Formula; Case; Method; Remark; Result
gas-phase dissociative ionization e⁻ + InCl3(OMe2) → InCl3⁺ + Me2O + 2 e⁻; -; B2GP-PLYP-D3(BJ)//ωB97X-D3(BJ); not checked against measurements; thermodynamic threshold (T = 0 K) 12.08 eV
MoSi2(001)/Pca2_1-HfO2(001)/MoSi2(001) junction in short circuit with Si termination of both electrodes; 8 cation planes thick, tetragonal MoSi2 strained to fit the film, abrupt single-domain model, polarization counted from cubic fluorite, planes counted from the interface that the polarization points away from; r²SCAN+rVV10; not checked against measurements; "plane-resolved DOS at E = E_F in cation plane no. 7 0.0080 per eV per cation; plane-resolved DOS at E = E_F in cation plane no. 8 0.11 per eV per cation"
substitutional Cl on Ru sites at the Σ3 (111)[1-10] STGB in CsCl-structured RuAl; 1.62 solute atoms per nm²; r²SCAN + Landauer transport; "this method missed its lab check on pure metals' clean boundaries; the functionals differ widely on the added resistance; may not be converged"; "increase in resistance-area product over the clean boundary 0.060 fΩ m²; area-specific resistance 1.56 fΩ m²; ⟨R⟩, average electron reflection probability 68.4 %; conductance per area from the Landauer formula 0.4389 ×10¹⁵ S/m²"
aqueous conversion of [Cd(SO4)(H2O)5] (octahedral, singlet, ligand bound by 1 sulfuryl O) to [Cd(SO4)(H2O)6] (capped trigonal prismatic, singlet, ligand bound by 1 sulfuryl O); "balanced by liquid water; ligand, in any protonation state: sulfate"; ωB97M-V/SMD//B3LYP-D4 with 12 explicit outer waters and a learned potential's vibrations; "not checked against measurements; unsure by about 10 kJ/mol"; standard free energy change ΔG° at 25 °C 3.0 kJ mol⁻¹